Computed values

HSE06 predicts that C on Si's site near the interface of nitrided SiO2 on 4H-SiC(11-20) (3.7 Å into the 4H-SiC from interface 1, at a site bonded to 4 C) (remark: one site in one model; this method missed its lab check; includes rebonding) has an ε_vert(+1 → 0) − E_VBM of 4H-SiC of 1.38 eV, a reorganization energy in the final charge state, q = +1 → 0 of 1.27 eV and a configuration coordinate displacement ΔQ for the +1/0 transition of 4.5 amu^½ Å.